Task: estimate the ωB97M-V//r²SCAN+rVV10 result for the etch step (*O)SiF3 + HF(g) + NH3(g) → *OH + NH3(g) + SiF4(g) (HF breaking the last Si-O back bond, with NH3 as the proton's relay; once the site has reacted with 1 HF) on OH-covered amorphous SiO₂ (4.1 nm⁻²) (at a site where one Si atom starts bonded to F at 1.56, F at 1.57, F at 1.57, O at 1.59 Å, 1.45 nm² cell) (remark: not checked against measurements; a better way to the gas may need less; one patch of a glass that a learned potential made; one site of one small amorphous model; the product is barely a minimum; the surface is metastable, as it has a lower form).
Answer: combined desorption energy of the two gas-phase products 1.03 eV

Q: What does r²SCAN+rVV10 give for the etch step *Zn + *OH + HF(g) + H2O(g) → *Zn-F + H2O(g) + H2O(g) (HF turning OH into H2O, with H2O as the proton's relay) on hydroxylated wurtzite ZnO(0001), with 5.6 bridging OH per nm² (1.08 nm² cell) (remark: not checked against measurements; a better way to the gas may need less; other bonds change too; the polar slab has an unscreened field)?
A: The E_des (both gaseous products together) is 2.62 eV.